DFT results

Ru3IrO8 (space group Pmmm), Fe substituting for Ru (site 1 of 3), 1 in 6 | DFT (PBE) | density of states within about 0.4 eV of the Fermi level 0.612 states/eV per atom | spin polarisation near the Fermi level -4.38 % | net spin moment of the cell 1.008 μB | largest spin moment on one atom 1.227 μB
pyrite-type PtSb₂, Pb_Sb defect, 12.5% Pb | r2SCAN+rVV10 | density of states within about 0.4 eV of the Fermi level 0.340 states/eV per atom
AgCu₅Sn₂ (space group Amm2) | LAK | density of states within about 0.4 eV of the Fermi level 0.245 states/eV per atom
orthorhombic PdSe₂ | r2SCAN+rVV10 | density of states within about 0.4 eV of the Fermi level 0.569 states/eV per atom
ordered W₀.₅Mo₀.₅Pt (space group Pmm2) | rev-vdW-DF2 | density of states within about 0.4 eV of the Fermi level 0.654 states/eV per atom | shear modulus (Hill average) 153.8 GPa | Young's modulus (Hill average) 393.8 GPa | Poisson's ratio (Hill average) 0.281
Ti2Cu (space group I4/mmm), Mo substituting for Ti, 1 in 18 | r2SCAN meta-GGA | density of states within about 0.4 eV of the Fermi level 0.827 states/eV per atom
TiTaAl₆ (space group P4/mmm) | vdW-DF-cx | density of states within about 0.4 eV of the Fermi level 0.310 states/eV per atom
W₃AlC₂ (space group P6₃/mmc) | WC | density of states within about 0.4 eV of the Fermi level 0.651 states/eV per atom